one strontium atom on an unsupported 1T-ZrS2 monolayer with two sulfur vacancies, one on each side, at the closest possible distance, adsorption geometry, 46-atom sheet under periodic boundary conditions by HSE06+rVV10 on r²SCAN+rVV10 geometries (remark: the spin state depends on the k-mesh) -> absolute HOMO level on the vacuum scale, atom side -4.18 eV, lowest unoccupied molecular orbital (LUMO) energy with respect to the vacuum on the atom's side of the sheet -3.79 eV
one Re atom on suspended single-layer 1H-WS2 with two adjacent S2 double vacancies, each an empty column, adsorption geometry, 77-atom sheet under periodic boundary conditions by r²SCAN+rVV10 -> absolute HOMO level on the vacuum scale, atom side -5.16 eV, lowest unoccupied molecular orbital (LUMO) energy with respect to the vacuum on the atom's side of the sheet -4.63 eV
one calcium atom on an unsupported 1T-HfSe2 monolayer with two selenium vacancies, one on each side, at the closest possible distance, adsorption geometry, 46-atom sheet under periodic boundary conditions by HSE06+rVV10 on r²SCAN+rVV10 geometries (remark: the spin state depends on the k-mesh) -> absolute HOMO level on the vacuum scale, atom side -4.19 eV, lowest unoccupied molecular orbital (LUMO) energy with respect to the vacuum on the atom's side of the sheet -3.91 eV
one zirconium atom on an unsupported 1T-ZrS2 monolayer with two sulfur vacancies, one on each side, at the closest possible distance, adsorption geometry, 46-atom sheet under periodic boundary conditions by r²SCAN+rVV10 -> absolute HOMO level on the vacuum scale, atom side -4.53 eV, lowest unoccupied molecular orbital (LUMO) energy with respect to the vacuum on the atom's side of the sheet -4.32 eV
one gallium atom on an unsupported 1T-HfSe2 monolayer with two selenium vacancies, one on each side, at the closest possible distance, adsorption geometry, 46-atom sheet under periodic boundary conditions by r²SCAN+rVV10 (remark: the spin state depends on the k-mesh) -> absolute HOMO level on the vacuum scale, atom side -4.94 eV, lowest unoccupied molecular orbital (LUMO) energy with respect to the vacuum on the atom's side of the sheet -4.79 eV
single Sc atom on S-deficient freestanding monolayer 1T-HfS2, one S atom removed from the top surface, at its adsorption site for approach from above, sheet supercell of 47 atoms by r²SCAN+rVV10 (remark: the spin state depends on the k-mesh) -> absolute HOMO level on the vacuum scale, atom side -4.50 eV, lowest unoccupied molecular orbital (LUMO) energy with respect to the vacuum on the atom's side of the sheet -4.36 eV
one Pb atom on free-standing monolayer GaS with one S vacancy in the upper face, where it lands from above, in a periodic sheet of 63 atoms by r²SCAN+rVV10 -> absolute HOMO level on the vacuum scale, atom side -5.41 eV, lowest unoccupied molecular orbital (LUMO) energy with respect to the vacuum on the atom's side of the sheet -4.53 eV
single Pb atom on free-standing monolayer 1H-MoSe2 with one Se of the top layer substituted by O, at its adsorption site for approach from above, sheet supercell of 81 atoms by HSE06+rVV10 on r²SCAN+rVV10 geometries -> absolute HOMO level on the vacuum scale, atom side -4.28 eV, lowest unoccupied molecular orbital (LUMO) energy with respect to the vacuum on the atom's side of the sheet -3.82 eV